When ordered Sn₀.₅Ge₀.₅S in Cmcm, no. 63 is calculated with r2SCAN+rVV10, the heat of formation is -0.3 eV atom⁻¹.

We ran r2SCAN+U on LaGdTi2O7 in P21 and found that its heat of formation is -3.6 eV atom⁻¹.

We ran r2SCAN+rVV10 on ordered Cd₀.₅Zn₀.₅Sb₂ in F222, no. 22 and found that its heat of formation is 0.0 eV atom⁻¹.

When CaAlTaO5 in C2/c is calculated with DFT-r2SCAN, the heat of formation is -3.3 eV atom⁻¹.